First-principles data

Calculations on monoclinic Mg2GeSiO6(0 1 0) (P21/c) (7.6 Å film) with DFT-PBEsol yield an ionisation energy of 6.45 eV.
With r²SCAN+D3(BJ), we obtain for a 2D sheet of rhombohedral ZnPS3 (R-3) (2 layers) an ionisation energy of 6.34 eV.
With DFT-HSE06, we obtain for rhombohedral CdZn2S2Se(11-20) (R3m) (9.8 Å film) an ionisation energy of 6.32 eV.
With HISS, we obtain for vanadium replacing W (next to 5 S and 1 Te) in a sheet of ordered WS1.5Te0.5 (1 in 12) (remark: doubtful) an ionisation energy of 6.24 eV.
Calculations on orthorhombic Zn2CdS3(1 1 0) (Cmc21) (17.5 Å film) with HSE06@PBE yield an ionisation energy of 6.76 eV.
With r²SCAN+D3(BJ), we obtain for a neutral Se-on-Sn antisite in a sheet of Sn2TeSe6 (27-atom cell) an ionisation energy of 5.77 eV.
With DFT-HSE06, we obtain for the (110) surface of MoGaO3 (C2/c) (13.4 Å film) (remark: not the ground state) an ionisation energy of 5.08 eV.
With DFT-HSE06, we obtain for the (11-20) surface of GdCuO2 (R-3m) (7.2 Å film) an ionisation energy of 4.68 eV.